{"formula": "Rh2SnAs", "sg": "P21/m", "case": "(001) surface", "xc": "r²SCAN+rVV10", "specific surface energy [J/m2]": 1.64}